Calculations on VNbO4 (No. 14) with GGA-PBE yield a volume per atom of 10.2 Å³ per atom.

Calculations on a sheet of As2S3 (+2% uniaxial strain in its plane, at right angles to a shortest lattice vector, other dimensions held) with PBE+D4 yield an electron affinity of 3.81 eV.

Calculations on Al3As2Sb (No. 119) with PW91 yield a conduction-band effective mass of 0.11 m₀.

Calculations on SnGe3O8 (No. 65) (-4.5% uniaxial strain parallel to [001]) with PET-MAD-S 1.6 (machine-learned potential) yield a strain energy per atom of 28.95 meV/atom and a σ (uniaxial, tension positive) of -21.32 GPa.

Calculations on HfMoN2 (No. 58) (+0.5% uniaxial strain parallel to [010]) with GGA-PBEsol yield a unit-cell edge length a of 5.023 Å, a b lattice parameter of 5.764 Å, a c-axis lattice parameter of 2.963 Å, a volumetric mass density of 11.71 g/cm3, an average distance from each atom to its closest neighbor of 2.219 Å and a shortest N nearest-neighbour distance of 2.218 Å.

With PBE+D3(BJ), we obtain for InGa3Te2Se2 (No. 156) (pressure: 2 GPa) a volume change of -5.707 %.

Calculations on AuCuSn2 (P-3m1) with GGA-PBEsol yield a density of states N(E) averaged over approximately E_F ± 0.2 eV of 0.326 states/eV per atom and an average electron speed at the Fermi level of 11.46 10⁵ m/s.

Calculations on NbW2Mo3 (No. 12) (+0.8% isotropic strain within the (001) plane) with PET-MAD-S 1.6 (machine-learned potential) yield a volume per atom of 16.3 Å³ per atom.